{"compound": "tetragonal MgHgCd2Te4", "space_group": "I-42m", "method": "r2SCAN+rVV10", "lattice contribution to the thermal conductivity at room temperature, maximized over direction (Boltzmann equation, r2SCAN functional) [W/mK]": 1.32}